Calculated properties

In2Al3P3Sb2 (R3m), (11-20) face, 4.2 Å film / HSE06 / electron affinity χ 3.49 eV
ZrNbSb (I4/mmm), (001) face, 14.9 Å film / r2SCAN / mean nearest-neighbor separation 2.918 Å / film thickness (nucleus to nucleus) 12.00 Å / shortest interatomic distance 2.911 Å
MgZn5O6 (C2/m), (100) face, 12.8 Å film / EV93 / calculated minimum direct energy gap 1.177 eV
Fe4CoSi (P4/mmm), (110) face, 7.9 Å film / HISS (remark: doubtful: it includes the strain energy of another functional's geometry) / specific surface energy 1.70 J/m^2
CsCaSbCl6 (P312), O_i^{0} defect, 27-atom cell, from the pure elements / SCAN (remark: doubtful: it includes the strain energy of another functional's geometry) / E_form 0.45 eV
FeBi2F8 (C2/m), (010) face, 7.3 Å film / PBEsol / IP 3.95 eV
Cu2SeTe (I-42d) / vdW-DF-cx / density of states within about 0.4 eV of the Fermi energy 0.714 states/eV per atom
CoPtNi2Al2 (P4mm), (110) face, 4.0 Å film / SOGGA (remark: doubtful: it includes the strain energy of another functional's geometry) / specific surface energy 2.11 J/m^2
NiBi2F8, V_F^{0} defect (next to 2 Ni) in a sheet, 33-atom cell / r²SCAN+rVV10 / total spin moment per cell 5 Bohr magnetons / maximum site-projected spin moment 1.745 Bohr magnetons
CoFe (P-3m1) / WC / density of states within about 0.4 eV of the Fermi energy 0.926 states/eV per atom / spin polarization near E_F -59.74 % / maximum site-projected spin moment 2.634 Bohr magnetons; vs expt.: CoFe (Pm-3m): ordered moment 2.9 μB (for Fe)
BaNiGa3 (I4mm) / HSE06 / calculated band gap 0.00 eV
Au5Cu6Zn (Immm) / vdW-DF2 / density of states within about 0.4 eV of the Fermi energy 0.286 states/eV per atom